When neutral Al on the Zn site in tetragonal NbZn₂Al intermetallic in P4/mmm (32-atom cell) is calculated with r2SCAN, the average nearest-neighbor outward relaxation at the defect site is 0.008 Å and the maximum atomic displacement in the host lattice is 0.033 Å. We ran PBEsol on Mn substituting for Ni (10-fold site) in VNi5In in P4/mmm (1 in 20) and found that its density of states N(E) averaged over approximately E_F ± 0.4 eV is 0.697 states/eV per atom, its spin polarization ratio near the Fermi energy is -19.19 %, its net spin magnetic moment per cell is 1.926 μB and its largest local spin magnetic moment μ_spin is 2.246 μB. When tetragonal LaPd₄In₂ intermetallic in I4/mmm is calculated with r2SCAN, the E_f is -0.76 eV per atom. We ran r2SCAN on orthorhombic Mn₃Si (manganese silicide) in Pmmn and found that its density of states N(E) averaged over approximately E_F ± 0.2 eV is 0.585 states/eV per atom, its spin polarization ratio near the Fermi energy is -11.40 % and its largest local spin magnetic moment μ_spin is 2.498 μB. Experiment gives Mn3Si (DO3, Fm-3m) an ordered moment of 1.72 μB (for Mn, B site). When the (100) facet of tetragonal LaRh₂Si₂ (lanthanum rhodium silicide) in I4/mmm (8.2 Å film) is calculated with HSE06, the vacuum work function is 4.06 eV. When the (101̄0) facet of trigonal Co₅Pd intermetallic in P3̄m1 (8.8 Å film) is calculated with PBEsol, the surface energy σ is 2.46 J m-2. When the (112̄0) facet of trigonal SrMgAg₂Zn₂ intermetallic in P3̄m1 (9.0 Å film) is calculated with HSE06 (remark: doubtful), the density of states N(E) averaged over approximately E_F ± 0.2 eV is 0.337 states/eV per atom. We ran r²SCAN+rVV10 on neutral Tl on the Pd site in tetragonal Tl₂PdBr₄ (thallium palladium bromide) in P4/mmm (28-atom cell) and found that its theoretical width of the largest electronic gap close to E_F is 1.134 eV and its theoretical ε(lowest unoccupied) − ε(highest occupied) is 0.100 eV.